{"formula": "SrPbP", "sg": "P4/nmm, tetragonal", "case": "at 3 GPa", "xc": "PBEsol+D3(BJ)", "density of states within about 0.2 eV of the Fermi energy [states/eV per atom]": 0.253}
{"formula": "MgBe3H4F4", "sg": "C2, monoclinic", "xc": "r2SCAN", "volume [Å3/atom]": 12.0}
{"formula": "CuPt-ordered Ga0.5Al0.5As", "sg": "R3m, rhombohedral", "case": "-1.5% biaxial strain in the (0001) plane", "xc": "HSE12s", "calculated lowest direct band-gap energy E_dir [eV]": 2.014}
{"formula": "LaEu3Fe4C4", "sg": "I4mm, tetragonal", "xc": "PBEsol", "c13 [GPa]": 27.54, "c33 [GPa]": 63.78, "c44 [GPa]": 14.53, "maximum local spin moment [Bohr magnetons]": 6.792, "Poisson's ratio (Voigt–Reuss–Hill average)": 0.246, "isotropic aggregate V_P [km/s]": 3.825}
{"formula": "epsilon-InSe", "sg": "P-6m2", "case": "at 6 GPa", "xc": "r²SCAN+D3(BJ)", "volume [Å3/atom]": 25.7}
{"formula": "ZrSe", "sg": "P4/nmm", "xc": "HSE06", "calculated band gap [eV]": 0.00}
{"formula": "In2Te5", "sg": "C2/m, monoclinic", "case": "+2.25% uniaxial strain along [010]", "xc": "rVV10", "remark": "without LO-TO splitting", "ω_max(Γ) [cm^-1]": 181}
{"formula": "NaLiCoSnO4", "sg": "P2/m, monoclinic", "xc": "r2SCAN", "magnetization M [μ_B/atom]": 0.38}